Calculated properties

3C-CSi [F-43m, no. 216], Si-site Mn (Mn_Si), 3C polytype, charge +1, spin 1, about Td symmetry, nucleus: C with 4 Si at 1.88 to 1.89 Å, 4.75 Å from the atom with the most spin, mean of 12 alike
functional: PBEsol on HSE06 geometries
remark: may be spin-contaminated
isotropic ¹³C hyperfine coupling constant: 0.59 MHz
¹³C anisotropic hyperfine parameter b (A∥ = a + 2b): -0.12 MHz
N↑ − N↓ in the atom's Voronoi cell: -0.003 electrons

Rh(111) at a terrace loading of 4.0 Br/nm², etch step *RhBr2 + *Br → RhBr3(g) (the Rh is an adatom, and takes Br from the terrace), 0.99 nm² slab cell
functional: r2SCAN+rVV10
remark: r2SCAN+rVV10's magnetism here may be an artefact; the saddle may be that of another motion
Bader charge of the reacting Rh atom in the activated complex: 0.23 e
Bader charge of the reacting Br atom in the activated complex: -0.30 e

alpha-Al2O3 [R-3c, no. 167], Hf–Mg defect pair (Hf_Al–Mg_Al), charge -1, spin 1/2, about C3 symmetry, nucleus: O with 2 Al at 1.82 Å, 1 Mg at 2.13 Å and 1 Hf at 2.14 Å, 2.14 Å from the atom with the most spin, mean of 3 alike
functional: DD-PBE0 on HSE06 geometries
isotropic hyperfine parameter a for ¹⁷O: -8.17 MHz
A_dip(¹⁷O) (A∥ = A_iso + 2A_dip): -2.68 MHz
CQ(¹⁷O): -2.89 MHz
N↑ − N↓ in the atom's Voronoi cell: 0.029 electrons

monoclinic Ga2O3, Al–Fe defect pair (Al_Ga–Fe_Ga), charge +1, spin 2, on the Ga site with 6 O at a mean 2.00 Å and the Ga site with 6 O at a mean 2.00 Å, about C1 symmetry, nucleus: O with 1 Fe at 1.89 Å and 3 Ga at 1.91 to 2.18 Å, 1.89 Å from the atom with the most spin
functional: PBEsol on HSE06 geometries
remark: the ground state is unsure
isotropic hyperfine parameter a for ¹⁷O: -3.44 MHz
A_dip(¹⁷O) (A∥ = A_iso + 2A_dip): 2.02 MHz
CQ(¹⁷O): -3.41 MHz
N↑ − N↓ in the atom's Voronoi cell: 0.011 electrons

N on O's site with added H near the interface of amorphous HfO2 on amorphous InGaZn4O7, 0.5 Å into the amorphous InGaZn4O7 from interface 1
functional: HISS
remark: one site in one model; the defect moves or rebonds away from this site; the passivant doesn't stay bonded at the defect; includes a wider rearrangement of the stack; its depth differs with its charge; not checked against measurements
energy required to remove the H atom to a free neutral atom at fixed defect charge +3: 3.52 eV

gaseous SeO2F2, name: difluorodioxoselenium
functional: binary-encounter-Bethe (BEB) theory on G0W0 levels//ωB97X-D3(BJ)
remark: not checked against measurements
electron-impact ionisation rate coefficient for Maxwellian electrons at kT = 2 eV: 3e-17 m³/s
electron-impact ionisation rate coefficient for Maxwellian electrons at kT = 3 eV: 4.4e-16 m³/s
electron-impact ionisation rate coefficient for Maxwellian electrons at kT = 5 eV: 4.6e-15 m³/s
electron-impact ionisation rate coefficient for Maxwellian electrons at kT = 10 eV: 3.5e-14 m³/s

loss of one H atom from adsorbed CH3 to the surface, forming CH2* and H*, on Al-terminated Ni2Al3(10-11)
functional: harmonic transition-state theory on rev-vdW-DF2
remark: this method missed its lab check on barriers
log10 of the forward rate coefficient in s⁻¹ at 200 °C: -1.7
log10 of the forward rate coefficient in s⁻¹ at 300 °C: 0.7
log10 of the forward rate coefficient in s⁻¹ at 400 °C: 2.4
common logarithm of the rate constant of the back reaction in s⁻¹ per site, at 300 °C and unit coverages: 0.4

amorphous In-Zn oxide (In:Zn = 1:2), O atom (bonded to 2 In and 2 Zn; 2.85 Å from the defect) at an O vacancy holding one H (charge +1; as H on metal; the missing O was bonded to 5 Zn; nearest metals Zn at 1.9 Å, Zn at 2.0 Å, Zn at 2.1 Å, Zn at 2.4 Å and Zn at 2.5 Å)
functional: LAK on r2SCAN geometries
remark: such values missed their lab check; a learned potential made the glass
¹⁷O NMR quadrupolar coupling parameter C_Q: -1.67 MHz

anatase TiO2(001) hydroxylated to 4.7 terminal OH groups/nm², Hf atom (bonded to 4 N, and to 2 O of the surface) of intact adsorbed Hf(NMe2)4, surface coverage 0.78 nm⁻²
functional: r2SCAN ΔSCF on r2SCAN+rVV10 geometries
remark: its lab check passed, but had no case like this; the real surface's full reconstruction is left out; its calibration, in a metal, may not carry over; at best metastable, as a reacted form is lower; less sure for a transition metal in a compound
BE(Hf 4f7/2) relative to E_vac of the surface prior to adsorption (single-line experimental calibration): 21.42 eV

amorphous gallium zinc oxide with an atomic Ga:Zn ratio of 1:1, O atom (neighbours Ga at 1.91 Å (which has 4 O), Zn at 1.92 Å (4 O), Zn at 1.98 Å (4 O), Zn at 2.17 Å (4 O); 3.84 Å from the defect) at an O vacancy (charge 0; the missing O was bonded to 2 Ga and 1 Zn; nearest metals Ga at 1.5 Å, Ga at 1.7 Å, Ga at 3.5 Å, Ga at 3.6 Å and Zn at 3.6 Å)
functional: HSE06 ΔSCF on r2SCAN geometries
remark: not checked against measurements; a learned potential made the glass; includes a lasting rearrangement of the glass
O 1s chemical shift in binding energy, referenced to the average of all O sites in the defect-free film: -0.25 eV

ZB AsGa, O–H defect pair (O_As–H_i), charge +2, Cs symmetry, local vibrational mode: the 3rd highest of 5, a bend or wag of H across its bond to O
functional: r²SCAN
H→D isotope shift of the defect's harmonic vibrational frequency: -120.2 cm-1
harmonic H/D frequency ratio with the defect's H replaced by D: 1.292
isotopic shift in harmonic frequency when the defect's ¹⁶O is replaced by ¹⁸O: -4.9 cm-1

low-cristobalite SiO2(101) (single-silanol coverage: 4.9 nm⁻²), band of the Hf-C stretch of CH bonded to two C and Hf (mixed with the skeletal bend at CH bonded to two C and Hf; 2 modes per cell) at the reacting site after the step O-H* + HfCp2Me2 → O-Hf(C5H5)2Me* + CH4, 1.6 nm² per periodic cell
functional: GGA-PBEsol
remark: not checked against measurements; the product may have lower forms; less sure, as it couples to atoms that were held
infrared intensity per cell for polarization perpendicular to the surface: 2.5 km/mol